First-principles data

Crystal; Space group; Theory; Remark; Result; expt.
Sn5Si3Ge2; Cm; r2SCAN; -; "density 4.940 g/cm³; mean distance to the nearest neighbour 2.530 Å; lattice constant a 22.22 Å; lattice constant b 4.251 Å; lattice constant c 6.081 Å; β of the conventional cell 105.6 °"; -
Al₈As₈GaInSb₂; C2; r2SCAN; -; "density 4.203 g/cm³; mean distance to the nearest neighbour 2.496 Å; lattice constant a 5.818 Å; lattice constant b 29.02 Å; lattice constant c 5.819 Å; β of the conventional cell 90.10 °"; -
HfSe2I2; P-1; HSE06+D3; -; "density 5.996 g/cm³; mean distance to the nearest neighbour 2.637 Å; lattice constant a 7.259 Å; lattice constant b 7.289 Å; lattice constant c 7.958 Å; mean distance from Hf to its 9 nearest neighbours 2.908 Å"; -
Ba₃Ir₂O₈Sr; Amm2; r2SCAN; -; "density 7.963 g/cm³; mean distance to the nearest neighbour 2.195 Å; lattice constant a 5.659 Å; lattice constant b 5.659 Å; lattice constant c 13.18 Å; mean distance from Ba to its 9 nearest neighbours 2.797 Å"; -
In2BiSe2S2; Imma; r2SCAN; -; "density 5.665 g/cm³; mean distance to the nearest neighbour 2.676 Å; lattice constant a 8.164 Å; lattice constant b 8.250 Å; lattice constant c 11.50 Å; mean distance from S to its 4 nearest neighbours 2.725 Å"; -
As₆Mo₃Nb; Cm; r2SCAN; -; "density 7.765 g/cm³; mean distance to the nearest neighbour 2.528 Å; lattice constant a 13.32 Å; lattice constant b 3.330 Å; lattice constant c 9.668 Å; β of the conventional cell 124.1 °"; -
LaLu3O6; Cm; HSE06; -; "density 9.087 g/cm³; mean distance to the nearest neighbour 2.211 Å; lattice constant a 13.30 Å; lattice constant b 3.504 Å; lattice constant c 6.651 Å; β of the conventional cell 116.4 °"; -
Na4CuAgCl6; Cmmm; PBEsol; -; "density 3.212 g/cm³; mean distance to the nearest neighbour 2.607 Å; lattice constant a 5.512 Å; lattice constant b 16.25 Å; lattice constant c 5.497 Å; mean distance from Ag to its 6 nearest neighbours 2.753 Å"; -
Cl₄CrI₂V; C2/m; r2SCAN+rVV10; not the ground state; "density 3.648 g/cm³; mean distance to the nearest neighbour 2.447 Å; lattice constant a 6.862 Å; lattice constant b 10.90 Å; lattice constant c 6.071 Å; β of the conventional cell 90.97 °"; -
Ba₅S₃SeTe; Cm; HSE06; -; "density 4.599 g/cm³; mean distance to the nearest neighbour 3.189 Å; lattice constant a 14.67 Å; lattice constant b 6.615 Å; lattice constant c 10.39 Å; β of the conventional cell 134.9 °"; -
AsCs₂H₄O₈P; C2; HSE06; -; "density 3.326 g/cm³; mean distance to the nearest neighbour 1.477 Å; lattice constant a 11.12 Å; lattice constant b 7.854 Å; lattice constant c 7.995 Å; β of the conventional cell 133.9 °"; -
Ga₂Po₃TeZn; Cm; PBEsol; -; "density 7.212 g/cm³; mean distance to the nearest neighbour 2.684 Å; lattice constant a 8.579 Å; lattice constant b 8.489 Å; lattice constant c 7.404 Å; β of the conventional cell 125.0 °"; -
Cu₅NiPd₄Rh₂; I4mm; PBEsol; -; "density 10.89 g/cm³; mean distance to the nearest neighbour 2.588 Å; lattice constant a 3.786 Å; lattice constant c 21.45 Å; mean distance from Ni to its 12 nearest neighbours 2.615 Å; mean distance from Cu to its 12 nearest neighbours 2.631 Å"; -
Ca₄GeSTe₄; I4; HSE06; -; "density 4.255 g/cm³; mean distance to the nearest neighbour 2.878 Å; lattice constant a 9.782 Å; lattice constant c 6.324 Å; mean distance from S to its nearest neighbour 2.418 Å; mean distance from Te to its nearest neighbour 3.038 Å"; -
AgZnCdGaTe4; Pm; PBEsol; -; "density 5.889 g/cm³; mean distance to the nearest neighbour 2.635 Å; lattice constant a 7.224 Å; lattice constant b 4.394 Å; lattice constant c 7.691 Å; β of the conventional cell 90.19 °"; -
NbSeTe; Cm; r2SCAN+D3(BJ); -; "density 6.686 g/cm³; mean distance to the nearest neighbour 2.661 Å; lattice constant a 6.167 Å; lattice constant b 10.66 Å; lattice constant c 7.020 Å; β of the conventional cell 104.9 °"; -
MgMn₂Se₆Zn₃; P6̄2m; r2SCAN; -; "density 4.750 g/cm³; mean distance to the nearest neighbour 2.503 Å; lattice constant a 7.514 Å; lattice constant c 5.749 Å; mean distance from Mn to its 5 nearest neighbours 2.649 Å; mean distance from Zn to its 5 nearest neighbours 2.653 Å"; -
O₈TaTiZr₂; C222; r2SCAN; -; "density 5.507 g/cm³; mean distance to the nearest neighbour 2.007 Å; lattice constant a 5.620 Å; lattice constant b 10.30 Å; lattice constant c 5.615 Å; mean distance from Zr to its 6 nearest neighbours 2.090 Å"; -
Ag₂BiK₄Sb; Amm2; PBEsol; -; "density 4.302 g/cm³; mean distance to the nearest neighbour 3.138 Å; lattice constant a 6.237 Å; lattice constant b 10.52 Å; lattice constant c 8.270 Å; mean distance from K to its 15 nearest neighbours 3.886 Å"; -
Ag₃CuSe₈Y₄; P3m1; HSE06; -; "density 5.552 g/cm³; mean distance to the nearest neighbour 2.625 Å; lattice constant a 8.353 Å; lattice constant c 6.805 Å; mean distance from Cu to its 4 nearest neighbours 2.520 Å; mean distance from Ag to its 4 nearest neighbours 2.679 Å"; -
Ga₄MoVZr; I4̄m2; r2SCAN; -; "density 7.832 g/cm³; mean distance to the nearest neighbour 2.595 Å; lattice constant a 6.473 Å; lattice constant c 5.232 Å; mean distance from V to its 10 nearest neighbours 2.669 Å; mean distance from Mo to its 10 nearest neighbours 2.669 Å"; -
PtS₂Sc₆; P6̄2m; PBEsol; -; "density 5.313 g/cm³; mean distance to the nearest neighbour 2.726 Å; lattice constant a 7.264 Å; lattice constant c 3.618 Å; mean distance from S to its 9 nearest neighbours 2.803 Å"; -
Ge₆Sc₃Si₆Y; Cm; r2SCAN; -; "density 4.729 g/cm³; mean distance to the nearest neighbour 2.523 Å; lattice constant a 20.10 Å; lattice constant b 3.832 Å; lattice constant c 7.550 Å; β of the conventional cell 90.03 °"; -
Ag₂NbO₆Ta; P4/mmm; HSE06; -; "density 7.866 g/cm³; mean distance to the nearest neighbour 2.139 Å; mean distance from Ta to its 6 nearest neighbours 1.979 Å; mean distance from Nb to its 6 nearest neighbours 1.975 Å"; -
TaNbPd4; Cmmm; r2SCAN; -; "density 12.22 g/cm³; mean distance to the nearest neighbour 2.742 Å; mean distance from Ta to its 10 nearest neighbours 2.762 Å; mean distance from Nb to its 10 nearest neighbours 2.763 Å"; -
Bi₂CeLi₃; C2/m; PBEsol; -; "density 6.998 g/cm³; mean distance to the nearest neighbour 2.878 Å; mean distance from Bi to its 10 nearest neighbours 3.077 Å"; -
S₃Se; P1; rev-vdW-DF2; -; "density 2.889 g/cm³; mean distance to the nearest neighbour 2.075 Å; mean distance from Se to its 2 nearest neighbours 2.269 Å; mean distance from S to its 2 nearest neighbours 2.157 Å"; S3Se (phase not stated): density = 2.44 g/cm³
Cs₃K₃S₂Se₃Te; R3; r2SCAN; -; "density 3.226 g/cm³; mean distance to the nearest neighbour 2.904 Å; lattice constant a 9.293 Å; lattice constant c 19.51 Å; mean distance from Te to its nearest neighbour 2.592 Å; mean distance from S to its nearest neighbour 2.282 Å"; -
Li2MgSnSe3S; Pc; r2SCAN; -; "density 3.547 g/cm³; mean distance to the nearest neighbour 2.465 Å; lattice constant a 6.685 Å; lattice constant b 7.153 Å; lattice constant c 10.68 Å; β of the conventional cell 128.7 °"; -
Ba4SO3; P-43m; PBEsol; -; "density 4.535 g/cm³; mean distance to the nearest neighbour 2.622 Å; lattice constant a 6.131 Å; mean distance from O to its 4 nearest neighbours 2.582 Å; mean distance from S to its 4 nearest neighbours 2.905 Å"; -
B₄CoNi₈Pd₂Pt; Cm; r2SCAN; -; "density 10.09 g/cm³; mean distance to the nearest neighbour 2.066 Å; lattice constant a 5.853 Å; lattice constant b 13.36 Å; lattice constant c 4.375 Å; β of the conventional cell 109.4 °"; -
Ba₄Bi₄Ga₃In; P3m1; r2SCAN; -; "density 6.756 g/cm³; mean distance to the nearest neighbour 3.078 Å; lattice constant a 9.509 Å; lattice constant c 5.365 Å; mean distance from Ga to its 6 nearest neighbours 3.132 Å; mean distance from In to its 6 nearest neighbours 3.238 Å"; -